Computed values

With DFT-r2SCAN, we obtain for interstitial I in RhSi (Pnma) (another low site, I takes a site of Si and pushes that atom out, I next to 6 Rh and 3 Si, host Si displaced off the lattice sites, 0.10 Å from the nearest ideal Si site) a d_min(I-Rh) of 2.55 Å and a d_min(I-Si) of 2.86 Å.